Relaxed structures from a DFT study of Be on Si's site at the 30° Shockley partial in Si (Fd-3m)

They can include metastable forms and reference structures, such as a clean host or a free molecule. Learned potentials proposed many of the starting structures, and made any amorphous part.

The defect in the dipole's cell (BeSi575), relaxed in r2SCAN:
576
Lattice="20.5541 -18.8822 0.9265 19.5229 18.8822 -0.7957 0 0 15.3992" pbc="T T T"
Si 11.992 9.031 -0.313
Si 27.567 9.821 -0.27
Si 25.381 6.667 -0.181
Si 25.362 9.018 -0.188
Si 14.233 9.809 -0.2
Si 14.259 12.176 -0.179
Si 16.55 3.532 -0.082
Si 23.224 3.529 -0.072
Si 16.499 5.888 -0.149
Si 23.17 5.882 -0.127
Si 18.724 6.667 -0.123
Si 18.706 9.023 -0.138
Si 20.93 9.806 -0.136
Si 20.939 12.163 -0.107
Si 23.159 12.948 -0.135
Si 16.501 12.952 -0.116
Si 23.194 15.305 -0.067
Si 21.016 2.741 -0.044
Si 16.559 15.312 -0.044
Si 18.8 16.106 -0.02
Si 12.38 -0.411 0.142
Si 18.916 -0.399 0.085
Si 14.552 0.389 0.07
Si 21.122 0.386 0.066
Si 12.423 -2.779 0.267
Si 25.762 -2.743 0.265
Si 28.095 -6.653 0.414
Si 10.289 -6.037 0.433
Si 10.284 -3.727 0.435
Si 30.333 -5.847 0.526
Si 30.339 -3.463 0.464
Si 8.049 -6.729 0.552
Si 5.877 -2.773 0.668
Si 32.603 -2.729 0.835
Si 5.951 -0.391 0.847
Si 3.786 0.41 0.938
Si 39.54 -0.407 1.059
Si 37.344 0.394 1.107
Si 4.062 2.765 1.162
Si 6.33 3.532 1.243
Si 32.804 -0.383 1.268
Si 6.375 5.897 1.321
Si 33.104 3.599 1.422
Si 33.127 5.938 1.471
Si 8.625 6.65 1.522
Si 30.896 2.858 1.631
Si 28.698 6.702 1.595
Si 28.687 9.044 1.623
Si 10.878 9.836 1.589
Si 9.186 -0.624 1.717
Si 10.949 2.695 1.683
Si 13.135 5.88 1.684
Si 26.505 5.876 1.722
Si 15.357 9.029 1.739
Si 24.253 9.798 1.746
Si 13.173 3.517 1.765
Si 26.55 3.514 1.759
Si 19.841 5.88 1.811
Si 15.367 6.667 1.761
Si 22.058 6.663 1.799
Si 22.037 9.016 1.785
Si 17.589 9.809 1.784
Si 24.254 12.148 1.772
Si 17.607 12.169 1.812
Si 19.836 12.953 1.827
Si 28.797 -0.39 1.901
Si 17.678 2.743 1.866
Si 24.344 2.743 1.854
Si 19.895 3.526 1.871
Si 19.887 15.311 1.899
Si 22.112 16.107 1.88
Si 15.597 -0.401 2.044
Si 22.26 -0.402 1.992
Si 11.247 0.368 2.039
Si 17.803 0.39 2.008
Si 24.457 0.39 1.963
Si 17.954 -16.12 2.088
Si 20.181 -15.322 2.073
Si 20.235 -12.964 2.148
Si 20.179 -3.537 2.118
Si 15.726 -2.755 2.131
Si 22.397 -2.755 2.126
Si 15.816 -12.163 2.199
Si 22.465 -12.179 2.168
Si 15.819 -9.813 2.227
Si 22.485 -9.819 2.199
Si 18.036 -9.029 2.192
Si 24.718 -9.039 2.249
Si 18.016 -6.675 2.181
Si 24.711 -6.677 2.229
Si 13.57 -5.909 2.242
Si 20.233 -5.892 2.174
Si 13.528 -3.555 2.193
Si 26.906 -3.525 2.231
Si 30.865 0.597 2.241
Si 11.386 -9.073 2.342
Si 26.942 -5.888 2.311
Si 9.17 -2.884 2.327
Si 29.132 -2.703 2.313
Si 29.201 -9.849 2.408
Si 11.375 -6.733 2.368
Si 31.456 -6.667 2.478
Si 6.943 -5.957 2.496
Si 6.962 -3.618 2.544
Si 33.703 -5.909 2.666
Si 33.75 -3.545 2.74
Si 7.255 0.367 2.696
Si 36.015 -2.777 2.817
Si 2.712 -0.405 2.854
Si 0.52 0.399 2.904
Si 36.281 -0.421 3.03
Si 34.114 0.379 3.114
Si 7.476 2.708 3.152
Si 34.193 2.759 3.297
Si 32.024 6.711 3.416
Si 9.746 3.434 3.539
Si 29.787 3.708 3.524
Si 9.751 5.826 3.481
Si 29.784 6.017 3.533
Si 11.993 9.028 3.541
Si 11.988 6.648 3.584
Si 27.582 9.806 3.576
Si 14.317 2.737 3.733
Si 27.649 2.757 3.696
Si 16.494 5.883 3.702
Si 23.181 5.882 3.721
Si 18.72 6.665 3.728
Si 25.395 6.664 3.658
Si 18.706 9.023 3.711
Si 25.37 9.017 3.656
Si 14.232 9.812 3.653
Si 20.93 9.807 3.713
Si 14.255 12.18 3.678
Si 20.945 12.165 3.74
Si 16.497 12.953 3.741
Si 23.167 12.952 3.712
Si 27.694 0.388 3.824
Si 21.024 2.741 3.805
Si 16.543 3.525 3.771
Si 23.231 3.529 3.777
Si 16.55 15.312 3.817
Si 23.216 15.31 3.777
Si 18.789 16.106 3.838
Si 18.951 -0.397 3.928
Si 25.521 -0.4 3.927
Si 21.152 0.388 3.912
Si 21.27 -16.116 3.992
Si 16.877 -15.318 4.037
Si 23.513 -15.321 4.019
Si 19.058 -2.751 4.033
Si 12.228 -0.429 4.049
Si 14.442 0.386 3.954
Si 16.913 -12.961 4.106
Si 23.573 -12.962 4.096
Si 19.133 -12.174 4.083
Si 19.144 -9.817 4.114
Si 21.368 -9.034 4.121
Si 21.351 -6.677 4.108
Si 16.903 -5.894 4.107
Si 23.577 -5.898 4.139
Si 16.85 -3.541 4.056
Si 23.527 -3.541 4.075
Si 12.417 -2.775 4.124
Si 25.747 -2.748 4.118
Si 25.816 -12.186 4.164
Si 12.507 -9.839 4.239
Si 25.843 -9.818 4.188
Si 14.712 -9.032 4.162
Si 14.693 -6.682 4.155
Si 28.084 -9.038 4.306
Si 28.094 -6.658 4.261
Si 10.246 -5.918 4.289
Si 10.226 -3.556 4.299
Si 30.344 -3.452 4.3
Si 8.046 -6.729 4.402
Si 30.333 -5.84 4.36
Si 5.919 -2.792 4.511
Si 6.13 -0.428 4.634
Si 32.631 -2.738 4.658
Si 3.921 0.392 4.741
Si 30.926 0.603 4.7
Si 39.491 -0.408 4.95
Si 32.981 -0.405 5.013
Si 37.298 0.395 5.011
Si 4.08 2.756 5.002
Si 6.343 3.521 5.077
Si 33.129 3.609 5.243
Si 6.383 5.89 5.163
Si 33.137 5.946 5.317
Si 30.928 2.858 5.355
Si 8.629 6.649 5.368
Si 10.874 9.846 5.437
Si 10.921 2.682 5.548
Si 13.125 5.87 5.539
Si 28.695 6.721 5.494
Si 28.687 9.057 5.497
Si 13.157 3.502 5.621
Si 26.542 3.543 5.623
Si 26.499 5.896 5.584
Si 15.36 6.66 5.612
Si 22.061 6.664 5.645
Si 15.356 9.023 5.587
Si 22.037 9.016 5.633
Si 17.589 9.804 5.633
Si 24.253 9.796 5.59
Si 24.25 12.145 5.623
Si 28.982 -0.361 5.685
Si 17.684 2.744 5.713
Si 24.345 2.744 5.709
Si 19.9 3.527 5.718
Si 19.844 5.881 5.658
Si 17.612 12.164 5.659
Si 19.841 12.952 5.674
Si 19.896 15.309 5.742
Si 22.123 16.107 5.722
Si 17.833 0.393 5.836
Si 24.441 0.391 5.847
Si 17.951 -16.117 5.949
Si 20.179 -15.319 5.932
Si 15.635 -0.4 5.854
Si 22.247 -0.402 5.865
Si 20.234 -12.961 6.002
Si 15.823 -12.157 6.045
Si 22.464 -12.173 6.021
Si 18.038 -9.026 6.044
Si 18.016 -6.673 6.036
Si 20.233 -5.891 6.027
Si 13.536 -3.556 6.042
Si 20.179 -3.536 5.972
Si 15.734 -2.754 5.974
Si 22.395 -2.754 5.982
Si 11.09 0.349 5.989
Si 15.822 -9.808 6.077
Si 22.487 -9.813 6.05
Si 24.721 -9.031 6.1
Si 24.718 -6.668 6.079
Si 13.578 -5.909 6.085
Si 26.921 -3.508 6.078
Si 29.158 -2.688 6.149
Si 11.388 -9.069 6.169
Si 11.38 -6.732 6.17
Si 26.952 -5.876 6.157
Si 29.201 -9.85 6.258
Si 31.445 -6.653 6.328
Si 6.937 -5.961 6.35
Si 9.145 -2.874 6.304
Si 6.944 -3.623 6.422
Si 33.693 -5.9 6.521
Si 33.733 -3.532 6.602
Si 7.09 0.395 6.649
Si 35.995 -2.767 6.675
Si 2.776 -0.405 6.653
Si 0.582 0.399 6.716
Si 36.158 -0.403 6.922
Si 9.141 -0.621 6.96
Si 33.953 0.419 7.02
Si 7.446 2.726 7.022
Si 34.157 2.782 7.154
Si 9.744 5.834 7.336
Si 32.029 6.716 7.264
Si 9.73 3.444 7.395
Si 29.849 3.549 7.358
Si 29.829 5.907 7.373
Si 11.982 6.654 7.434
Si 11.991 9.035 7.389
Si 27.568 9.823 7.429
Si 27.66 2.765 7.54
Si 25.38 6.677 7.51
Si 25.361 9.023 7.506
Si 14.233 9.81 7.499
Si 14.26 12.176 7.52
Si 27.847 0.419 7.629
Si 14.331 2.737 7.578
Si 16.55 3.532 7.618
Si 23.228 3.531 7.627
Si 16.499 5.888 7.551
Si 23.173 5.883 7.572
Si 18.725 6.667 7.577
Si 18.707 9.024 7.561
Si 20.931 9.806 7.563
Si 20.94 12.163 7.593
Si 23.16 12.947 7.564
Si 16.501 12.952 7.584
Si 23.195 15.304 7.632
Si 25.639 -0.391 7.742
Si 21.021 2.74 7.656
Si 16.561 15.312 7.656
Si 18.802 16.106 7.68
Si 21.286 -16.115 7.837
Si 12.379 -0.411 7.842
Si 18.928 -0.397 7.794
Si 14.551 0.389 7.772
Si 21.139 0.388 7.779
Si 16.859 -15.319 7.892
Si 23.526 -15.322 7.861
Si 23.58 -12.962 7.941
Si 19.13 -12.173 7.935
Si 16.846 -3.535 7.909
Si 23.541 -3.531 7.923
Si 19.057 -2.75 7.887
Si 16.908 -12.96 7.958
Si 25.822 -12.19 8.008
Si 19.147 -9.815 7.965
Si 25.846 -9.82 8.036
Si 14.709 -9.033 8.013
Si 21.371 -9.03 7.972
Si 14.685 -6.682 8.008
Si 21.36 -6.672 7.958
Si 16.897 -5.89 7.96
Si 23.586 -5.889 7.988
Si 12.424 -2.779 7.967
Si 25.767 -2.741 7.969
Si 12.495 -9.82 8.09
Si 28.091 -6.652 8.114
Si 10.29 -6.035 8.132
Si 10.285 -3.727 8.135
Si 28.084 -9.034 8.155
Si 30.325 -5.826 8.216
Si 30.327 -3.432 8.166
Si 8.049 -6.727 8.251
Si 5.878 -2.774 8.368
Si 32.604 -2.72 8.526
Si 5.95 -0.392 8.546
Si 3.785 0.41 8.638
Si 39.548 -0.407 8.762
Si 37.357 0.396 8.812
Si 4.062 2.766 8.863
Si 6.33 3.533 8.944
Si 32.835 -0.378 8.951
Si 6.376 5.899 9.022
Si 33.115 3.61 9.12
Si 33.135 5.947 9.171
Si 8.625 6.654 9.223
Si 30.905 2.883 9.327
Si 28.703 6.716 9.3
Si 28.689 9.054 9.325
Si 10.874 9.852 9.288
Si 9.185 -0.624 9.416
Si 10.948 2.695 9.382
Si 13.135 5.881 9.383
Si 26.501 5.909 9.422
Si 15.357 9.03 9.438
Si 24.254 9.798 9.445
Si 13.172 3.518 9.465
Si 26.543 3.563 9.459
Si 19.842 5.881 9.51
Si 15.367 6.668 9.46
Si 22.059 6.665 9.498
Si 22.038 9.017 9.484
Si 17.59 9.809 9.483
Si 24.255 12.147 9.472
Si 17.607 12.169 9.512
Si 19.837 12.953 9.527
Si 28.827 -0.35 9.647
Si 17.68 2.744 9.565
Si 24.353 2.748 9.552
Si 19.898 3.526 9.57
Si 19.887 15.31 9.599
Si 22.112 16.106 9.58
Si 15.598 -0.4 9.745
Si 22.307 -0.393 9.7
Si 11.245 0.368 9.738
Si 17.805 0.391 9.708
Si 24.528 0.399 9.676
Si 17.96 -16.118 9.79
Si 20.185 -15.32 9.776
Si 20.238 -12.961 9.85
Si 20.192 -3.528 9.821
Si 15.728 -2.754 9.831
Si 22.415 -2.746 9.833
Si 15.822 -12.156 9.899
Si 22.468 -12.176 9.869
Si 15.825 -9.807 9.927
Si 22.489 -9.815 9.9
Si 18.041 -9.023 9.892
Si 24.722 -9.032 9.949
Si 18.022 -6.669 9.882
Si 24.717 -6.668 9.931
Si 13.572 -5.906 9.942
Si 20.241 -5.884 9.875
Si 13.529 -3.553 9.893
Si 26.918 -3.509 9.938
Si 30.905 0.619 9.895
Si 11.389 -9.066 10.044
Si 26.948 -5.875 10.012
Si 9.17 -2.884 10.027
Si 29.137 -2.676 10.029
Si 29.201 -9.843 10.11
Si 11.377 -6.728 10.068
Si 31.448 -6.643 10.178
Si 6.943 -5.957 10.196
Si 6.961 -3.618 10.244
Si 33.702 -5.905 10.362
Si 33.748 -3.543 10.434
Si 7.254 0.366 10.396
Si 36.014 -2.776 10.514
Si 2.714 -0.406 10.556
Si 0.522 0.399 10.608
Si 36.284 -0.42 10.731
Si 34.115 0.374 10.815
Si 7.476 2.708 10.851
Si 34.19 2.752 10.995
Si 32.029 6.715 11.116
Si 9.746 3.435 11.238
Si 29.795 3.716 11.229
Si 9.752 5.828 11.18
Si 29.791 6.025 11.237
Si 11.992 9.034 11.237
Si 11.987 6.652 11.281
Si 27.582 9.807 11.279
Si 14.317 2.737 11.431
Si 27.641 2.801 11.382
Si 16.494 5.884 11.401
Si 23.181 5.884 11.419
Si 18.72 6.665 11.427
Si 25.393 6.672 11.365
Si 18.706 9.023 11.41
Si 25.368 9.022 11.36
Si 14.231 9.815 11.352
Si 20.93 9.807 11.413
Si 14.253 12.184 11.376
Si 20.945 12.165 11.44
Si 23.168 12.95 11.413
Si 16.495 12.954 11.44
Si 21.027 2.743 11.503
Si 16.543 3.526 11.469
Si 23.236 3.53 11.475
Si 16.547 15.313 11.516
Si 23.215 15.309 11.477
Si 18.787 16.105 11.537
Si 18.96 -0.395 11.624
Si 21.167 0.39 11.605
Si 27.824 0.474 11.611
Si 21.272 -16.115 11.694
Si 16.874 -15.319 11.738
Si 23.515 -15.32 11.721
Si 19.062 -2.749 11.732
Si 12.226 -0.429 11.748
Si 25.621 -0.364 11.659
Si 14.439 0.386 11.651
Si 16.913 -12.962 11.807
Si 23.576 -12.959 11.797
Si 19.134 -12.171 11.784
Si 19.148 -9.812 11.815
Si 21.374 -9.026 11.821
Si 21.363 -6.666 11.809
Si 16.906 -5.891 11.807
Si 23.592 -5.88 11.841
Si 16.853 -3.538 11.755
Si 23.557 -3.519 11.781
Si 12.416 -2.775 11.824
Si 25.788 -2.717 11.837
Si 25.818 -12.182 11.864
Si 12.51 -9.835 11.94
Si 25.847 -9.811 11.888
Si 14.714 -9.03 11.862
Si 14.695 -6.68 11.855
Si 28.085 -9.027 12.008
Si 28.1 -6.641 11.965
Si 10.246 -5.917 11.99
Si 10.226 -3.555 11.999
Si 30.335 -3.413 12.04
Si 8.046 -6.727 12.103
Si 30.332 -5.812 12.068
Si 5.918 -2.792 12.211
Si 6.13 -0.429 12.334
Si 30.837 0.516 12.321
Si 32.634 -2.743 12.354
Si 3.922 0.392 12.442
Si 32.938 -0.404 12.695
Si 39.486 -0.408 12.653
Si 37.292 0.394 12.715
Si 4.081 2.757 12.702
Si 6.344 3.521 12.777
Si 33.099 3.569 12.938
Si 6.385 5.891 12.862
Si 30.89 2.78 13.047
Si 33.119 5.917 13.016
Si 8.63 6.65 13.067
Si 10.876 9.846 13.135
Si 10.921 2.682 13.247
Si 13.126 5.87 13.236
Si 28.696 6.715 13.199
Si 28.687 9.053 13.199
Si 13.157 3.502 13.319
Si 26.545 3.543 13.332
Si 26.497 5.897 13.29
Si 15.36 6.66 13.31
Si 22.061 6.663 13.344
Si 15.355 9.024 13.286
Si 22.036 9.016 13.333
Si 17.589 9.804 13.332
Si 24.252 9.795 13.295
Si 24.25 12.145 13.326
Be 28.986 -0.355 13.411
Si 17.684 2.745 13.411
Si 24.343 2.747 13.41
Si 19.899 3.527 13.416
Si 19.844 5.882 13.357
Si 17.611 12.164 13.358
Si 19.84 12.951 13.373
Si 19.894 15.309 13.441
Si 22.122 16.107 13.421
Si 15.633 -0.4 13.549
Si 17.83 0.392 13.528
Si 24.455 0.393 13.544
Si 17.948 -16.118 13.649
Si 20.177 -15.317 13.632
Si 22.253 -0.399 13.56
Si 20.235 -12.958 13.702
Si 15.811 -12.173 13.745
Si 22.467 -12.167 13.721
Si 22.494 -9.804 13.75
Si 18.034 -9.032 13.744
Si 18.014 -6.676 13.735
Si 20.233 -5.892 13.726
Si 13.535 -3.557 13.741
Si 20.18 -3.535 13.67
Si 15.733 -2.755 13.672
Si 22.4 -2.752 13.679
Si 11.09 0.349 13.688
Si 15.815 -9.819 13.777
Si 24.73 -9.018 13.8
Si 24.735 -6.646 13.78
Si 13.576 -5.91 13.784
Si 26.985 -3.451 13.794
Si 11.388 -9.072 13.87
Si 11.379 -6.734 13.87
Si 26.974 -5.84 13.862
Si 29.228 -2.574 13.917
Si 29.202 -9.848 13.956
Si 31.446 -6.652 14.026
Si 9.144 -2.874 14.004
Si 6.936 -5.961 14.051
Si 6.944 -3.623 14.123
Si 33.693 -5.899 14.222
Si 33.732 -3.531 14.302
Si 7.091 0.395 14.349
Si 35.992 -2.768 14.375
Si 2.775 -0.405 14.353
Si 0.581 0.398 14.417
Si 36.129 -0.402 14.618
Si 9.141 -0.621 14.66
Si 33.91 0.41 14.717
Si 7.447 2.725 14.722
Si 34.141 2.769 14.853
Si 9.745 5.832 15.034
Si 32.019 6.698 14.963
Si 9.731 3.443 15.094
Si 29.833 3.502 15.053
Si 29.822 5.874 15.073
Si 11.984 6.651 15.132
Si 27.836 0.318 15.23
Si 27.649 2.693 15.228
Si 14.33 2.737 15.277
Si 21.285 -16.115 15.536
Si 25.614 -0.387 15.466
Si 16.847 -15.325 15.589
Si 23.526 -15.322 15.56
Si 23.58 -12.962 15.639
Si 19.125 -12.177 15.633
Si 16.842 -3.539 15.607
Si 23.536 -3.535 15.622
Si 19.051 -2.752 15.583
Si 16.901 -12.967 15.658
Si 25.822 -12.19 15.707
Si 19.143 -9.819 15.664
Si 25.847 -9.819 15.734
Si 14.703 -9.041 15.712
Si 21.369 -9.033 15.671
Si 14.681 -6.689 15.707
Si 21.356 -6.675 15.656
Si 16.893 -5.894 15.658
Si 23.584 -5.892 15.687
Si 12.489 -9.833 15.788
Si 28.084 -9.037 15.854
